Compound & Space group & Theory & Remark & Energy relative to the P3m1 structure [meV/atom] \\
\hline
rock-salt SiC & Fm-3m & DFT (r2SCAN) & doubtful: it includes the strain energy of another functional's geometry & 834.3 \\